First-principles data

HSE06 on r2SCAN geometries gives a Zn atom (neighbours O at 1.80, 1.82 and 2.12 Å; nearest metal Zn at 2.80 Å; 2.61 Å from the defect) at an O vacancy (charge +1; the missing O was bonded to 2 Ga and 2 Zn; nearest metals Zn at 1.8 Å, Ga at 2.1 Å, Ga at 2.4 Å, Zn at 2.6 Å and Ga at 3.1 Å) in a-InGaZnO$_4$ (low density, 5.53 g/cc) (remark: a learned potential made the glass; this form is never the stable one in HSE06) a s-like net spin within the atom's PAW radius of -0.001 electrons, an atomic p spin population (PAW sphere) of -0.001 electrons and a spin-up minus spin-down d occupation in the atom's PAW sphere of 0.003 electrons.

HSE06 on r2SCAN geometries gives an In atom (neighbours O at 2.13, 2.13, 2.21, 2.21, 2.27 and 2.32 Å; nearest metal Ga at 3.04 Å; 3.41 Å from the defect) at an O vacancy (charge +1; the missing O was bonded to 1 In, 1 Ga and 1 Zn; nearest metals Ga at 1.9 Å, Zn at 2.0 Å, In at 2.6 Å, In at 3.1 Å and Ga at 3.4 Å) in amorphous In-Ga-Zn oxide (In:Ga:Zn = 1:2:1) (remark: a learned potential made the glass; this form is never the stable one in HSE06) a s-like net spin within the atom's PAW radius of 0.002 electrons, an atomic p spin population (PAW sphere) of 0.000 electrons and a spin-up minus spin-down d occupation in the atom's PAW sphere of 0.000 electrons.

DFT (r2SCAN) predicts that an H atom (neighbours Ga at 1.62 Å (which has 3 O), Ga at 1.95 Å (3 O); nearest O at 2.70 and 2.72 Å) at an O vacancy holding one H (charge 0; as H on metal; the missing O was bonded to 3 Ga; nearest metals Ga at 1.7 Å, Ga at 2.2 Å, Ga at 2.3 Å, Zn at 3.2 Å and Ga at 3.5 Å) in amorphous Ga-Zn-O with Ga:Zn = 5:1 (remark: a learned potential made the glass; this form is never the stable one in HSE06) has a s-like net spin within the atom's PAW radius of 0.010 electrons.

DFT (r2SCAN) predicts that an In atom (neighbours O at 2.08, 2.09, 2.12, 2.14 and 2.24 Å; nearest metal Zn at 3.12 Å; 4.13 Å from the defect) at an O vacancy (charge +1; the missing O was bonded to 1 In and 2 Ga; nearest metals Ga at 1.8 Å, In at 1.9 Å, Ga at 2.8 Å, Ga at 3.2 Å and Ga at 3.6 Å) in non-crystalline In–Ga–Zn oxide with [In]:[Ga]:[Zn] = 2:3:1 (remark: a learned potential made the glass; this form is never the stable one in HSE06) has a s-like net spin within the atom's PAW radius of -0.001 electrons, an atomic p spin population (PAW sphere) of -0.001 electrons and a spin-up minus spin-down d occupation in the atom's PAW sphere of 0.001 electrons.

LAK on r2SCAN geometries gives a Ga atom (neighbours O at 1.83, 1.84 and 1.87 Å; nearest metal Zn at 2.95 Å; 1.78 Å from the defect) with the most spin in its sphere at an O vacancy (charge +1; the missing O was bonded to 1 Ga and 2 Zn; nearest metals Ga at 1.8 Å, Zn at 2.0 Å, Zn at 2.4 Å, Zn at 3.5 Å and Zn at 3.7 Å) in amorphous In-Ga-Zn oxide (In:Ga:Zn = 1:1:2) (remark: a learned potential made the glass; this form is never the stable one in HSE06) a s-like net spin within the atom's PAW radius of 0.075 electrons, an atomic p spin population (PAW sphere) of 0.083 electrons and a spin-up minus spin-down d occupation in the atom's PAW sphere of 0.010 electrons.

LAK on r2SCAN geometries gives an O atom (neighbours Zn at 1.94 Å (which has 4 O), Zn at 1.98 Å (4 O), Zn at 1.98 Å (4 O), Zn at 2.07 Å (4 O); 2.52 Å from the defect) at interstitial H (charge 0; as H on metal; nearest metals Zn at 1.7 Å, Zn at 1.8 Å, Zn at 2.1 Å, Zn at 3.5 Å and Ga at 3.5 Å) in non-crystalline In–Ga–Zn oxide with [In]:[Ga]:[Zn] = 2:1:3 (remark: a learned potential made the glass; the structure isn't a minimum in HSE06; this form is never the stable one in HSE06) a s-like net spin within the atom's PAW radius of 0.003 electrons and an atomic p spin population (PAW sphere) of 0.125 electrons.

HSE06 on r2SCAN geometries gives an O atom (neighbours Ga at 1.80 Å (which has 4 O), Ga at 1.85 Å (4 O); 2.67 Å from the defect) at an O vacancy (charge +1; the missing O was bonded to 3 Ga; nearest metals Ga at 1.5 Å, Ga at 1.8 Å, Ga at 2.3 Å, Ga at 3.2 Å and Ga at 3.3 Å) in amorphous-phase Ga$_2$O$_3$ (remark: a learned potential made the glass; this form is never the stable one in HSE06) a s-like net spin within the atom's PAW radius of 0.005 electrons and an atomic p spin population (PAW sphere) of 0.106 electrons.

DFT (r2SCAN) gives a Zn atom (neighbours O at 1.92, 1.99, 2.02 and 2.04 Å; H at 1.74 Å; nearest metal Zn at 2.82 Å; 1.74 Å from the defect) at interstitial H (charge 0; as H on metal; nearest metals Zn at 1.7 Å, Zn at 1.8 Å, Zn at 1.9 Å, Zn at 2.8 Å and Zn at 3.5 Å) in amorphous Ga-Zn-O with Ga:Zn = 1:2 (remark: a learned potential made the glass; the structure isn't a minimum in HSE06; this form is never the stable one in HSE06) a s-like net spin within the atom's PAW radius of -0.007 electrons, an atomic p spin population (PAW sphere) of -0.006 electrons and a spin-up minus spin-down d occupation in the atom's PAW sphere of 0.057 electrons.

DFT (r2SCAN) gives a Zn atom (neighbours O at 1.94, 2.02, 2.05 and 2.13 Å; nearest metal Ga at 2.95 Å; 1.86 Å from the defect) at an O vacancy (charge +1; the missing O was bonded to 2 Ga and 1 Zn; nearest metals Ga at 1.6 Å, Zn at 1.9 Å, Ga at 2.5 Å, Ga at 3.0 Å and In at 3.5 Å) in non-crystalline In–Ga–Zn oxide with [In]:[Ga]:[Zn] = 1:3:2 (remark: a learned potential made the glass; it may ionize in a larger cell; this form is never the stable one in HSE06) a s-like net spin within the atom's PAW radius of 0.011 electrons, an atomic p spin population (PAW sphere) of 0.008 electrons and a spin-up minus spin-down d occupation in the atom's PAW sphere of 0.006 electrons.

LAK on r2SCAN geometries predicts that a Ga atom (neighbours O at 1.81, 1.82 and 2.00 Å; nearest metal Ga at 2.65 Å; 2.53 Å from the defect) with the most spin in its sphere at an O vacancy holding one H (charge 0; as H on metal; the missing O was bonded to 2 Ga and 2 Zn; nearest metals Zn at 1.7 Å, Ga at 2.1 Å, Zn at 2.4 Å, Ga at 2.5 Å and Ga at 3.5 Å) in amorphous Ga-Zn-O with Ga:Zn = 2:1 (remark: a learned potential made the glass; this form is never the stable one in HSE06) has a s-like net spin within the atom's PAW radius of 0.083 electrons, an atomic p spin population (PAW sphere) of 0.085 electrons and a spin-up minus spin-down d occupation in the atom's PAW sphere of 0.016 electrons.

HSE06 on r2SCAN geometries predicts that an O atom (neighbours In at 2.19 Å (which has 6 O), Zn at 2.21 Å (4 O), In at 2.24 Å (5 O), In at 2.27 Å (6 O), In at 2.41 Å (4 O); 2.98 Å from the defect) at an O vacancy (charge +1; the missing O was bonded to 3 In and 1 Zn; nearest metals In at 1.8 Å, In at 2.2 Å, Zn at 2.2 Å, In at 2.8 Å and In at 3.6 Å) in amorphous In-Zn-O with In:Zn = 2:1 (remark: a learned potential made the glass; it may ionize in a larger cell; this form is never the stable one in HSE06) has a s-like net spin within the atom's PAW radius of 0.009 electrons and an atomic p spin population (PAW sphere) of 0.057 electrons.

HSE06 on r2SCAN geometries predicts that a Zn atom (neighbours O at 1.95, 1.97 and 2.01 Å; nearest metal Zn at 3.08 Å; 1.95 Å from the defect) with the most spin in its sphere at an O vacancy (charge +1; the missing O was bonded to 3 Zn; nearest metals Zn at 1.9 Å, Zn at 1.9 Å, Zn at 2.5 Å, Zn at 3.0 Å and Zn at 3.0 Å) in non-crystalline In–Ga–Zn oxide with [In]:[Ga]:[Zn] = 1:1:4 (remark: a learned potential made the glass; it may ionize in a larger cell; this form is never the stable one in HSE06) has a s-like net spin within the atom's PAW radius of 0.065 electrons, an atomic p spin population (PAW sphere) of 0.043 electrons and a spin-up minus spin-down d occupation in the atom's PAW sphere of 0.004 electrons.

DFT (r2SCAN) predicts that a Zn atom (neighbours O at 1.92, 1.97, 2.05 and 2.08 Å; nearest metal Zn at 2.87 Å; 4.37 Å from the defect) at an O vacancy (charge +1; the missing O was bonded to 4 Zn; nearest metals Zn at 2.0 Å, Zn at 2.0 Å, Zn at 2.1 Å, Zn at 2.2 Å and Zn at 2.8 Å) in amorphous Ga-Zn-O with Ga:Zn = 1:5 (remark: a learned potential made the glass; it may ionize in a larger cell; this form is never the stable one in HSE06) has a s-like net spin within the atom's PAW radius of 0.006 electrons, an atomic p spin population (PAW sphere) of 0.002 electrons and a spin-up minus spin-down d occupation in the atom's PAW sphere of 0.000 electrons.

HSE06 on r2SCAN geometries predicts that an In atom (neighbours O at 2.04, 2.08, 2.09, 2.22 and 2.29 Å; nearest metal Ga at 3.24 Å; 5.14 Å from the defect) at an O vacancy (charge +1; the missing O was bonded to 3 Ga; nearest metals Ga at 2.0 Å, Ga at 2.0 Å, Ga at 2.4 Å, In at 3.4 Å and Ga at 3.7 Å) in amorphous In-Ga-O with In:Ga = 1:1 (remark: a learned potential made the glass; it may ionize in a larger cell; this form is never the stable one in HSE06) has a s-like net spin within the atom's PAW radius of 0.010 electrons, an atomic p spin population (PAW sphere) of 0.004 electrons and a spin-up minus spin-down d occupation in the atom's PAW sphere of 0.001 electrons.

LAK on r2SCAN geometries predicts that an O atom (neighbours Zn at 2.02 Å (which has 4 O), Zn at 2.03 Å (4 O), In at 2.21 Å (6 O), In at 2.31 Å (5 O); 3.19 Å from the defect) at an O vacancy (charge +1; the missing O was bonded to 2 In and 2 Zn; nearest metals In at 2.0 Å, Zn at 2.0 Å, In at 2.5 Å, Zn at 2.7 Å and Zn at 3.1 Å) in non-crystalline In–Ga–Zn oxide with [In]:[Ga]:[Zn] = 5:1:6 (remark: a learned potential made the glass; it may ionize in a larger cell; this form is never the stable one in HSE06) has a s-like net spin within the atom's PAW radius of 0.006 electrons and an atomic p spin population (PAW sphere) of 0.034 electrons.

DFT (r2SCAN) gives a Ga atom (neighbours O at 1.83, 1.84 and 1.86 Å; nearest metal In at 3.04 Å; 1.63 Å from the defect) with the most spin in its sphere at an O vacancy (charge +1; the missing O was bonded to 2 Ga and 1 Zn; nearest metals Ga at 1.6 Å, Ga at 1.9 Å, Zn at 2.1 Å, Zn at 3.0 Å and In at 3.2 Å) in non-crystalline In–Ga–Zn oxide with [In]:[Ga]:[Zn] = 2:1:2 (remark: a learned potential made the glass; this form is never the stable one in HSE06) a s-like net spin within the atom's PAW radius of 0.051 electrons, an atomic p spin population (PAW sphere) of 0.075 electrons and a spin-up minus spin-down d occupation in the atom's PAW sphere of 0.012 electrons.